Calculations on the (11-20) surface of rhombohedral LaZnAsN in R3m (4.0 Å film) with mBEEF (remark: doubtful: it includes the strain energy of another functional's geometry) yield a surface energy of 0.67 J/m2.

Calculations on Li3PS2O2 in Fmm2 with PBEsol yield a density of 2.228 g/cm³, a mean distance to the nearest neighbour of 1.891 Å, a lattice constant a of 7.199 Å, a lattice constant b of 7.394 Å, a lattice constant c of 8.285 Å and a mean distance from O to its nearest neighbour of 1.555 Å.

With r2SCAN, we obtain for the V_Sn (q = 0) defect (site 1 of 2) in tetragonal Pd15AgSn4 in P4/mmm (40-atom cell, from the pure elements) a formation energy of 3.26 eV.

With LDA, we obtain for Zn7S5Te2 in Cm a calculated widest gap near the Fermi level of 0.719 eV and a calculated gap between filled and empty levels of 0.719 eV.